DFT results

At the HSE06 on r²SCAN geometries level, an O atom (bonded to 2 Ga and 2 Zn; 4.00 Å from the defect) at an O vacancy holding one H (charge -1; as H on metal; the missing O was bonded to 2 In, 1 Ga and 1 Zn; nearest metals Zn at 1.6 Å, Ga at 2.2 Å, In at 2.4 Å, Ga at 3.1 Å and In at 3.3 Å) in a-InGaZnO4 (remark: such values missed their lab check; a learned potential made the glass; metals trap two of the electrons, and in HSE06 such forms are almost never as stable as charge +1) shows a C_Q(¹⁷O) of -1.82 MHz.